First-principles data

## gaseous SeMeCl, name: chloro(methyl)selenium
binary-encounter-Bethe (BEB) theory on Hartree-Fock orbitals with an ωB97M-V threshold results
remark: not checked against measurements
ionization rate constant Kiz for Maxwellian electrons at Te = 2 eV: 4.1e-16 m³/s
ionization rate constant Kiz for Maxwellian electrons at Te = 3 eV: 2.8e-15 m³/s
ionization rate constant Kiz for Maxwellian electrons at Te = 5 eV: 1.6e-14 m³/s
ionization rate constant Kiz for Maxwellian electrons at Te = 10 eV: 7.8e-14 m³/s

## bare (110)-oriented molybdenum surface, ordered monolayer of the alkyne C14H26 (R-C≡CH → RCC* + ½ H2, R = dodecyl), molecules packed at 4.09 per nm², 2 to a cell
r2SCAN+rVV10 on rev-vdW-DF2 geometries results
remark: this kind of calculation missed its lab check; such changes were mostly too negative
work function shift ΔΦ on coating: -0.88 eV